DFT results

| Compound | Symmetry | Functional | Energy of mixing ΔE_mix (reference states: Tl2HgSiTe4 and Tl2CdSiTe4, both in space group I-42m) [meV per atom] |
|---|---|---|---|
| Tl4CdHgSi2Te8 | P-42m | PBEsol | 0.044 |